BaBr₆LaNa (space group P3), +0.5% biaxial strain parallel to (0001) by r²SCAN+D4 (remark: doubtful) => hole effective mass m_h* harmonically averaged over directions 1.927 m0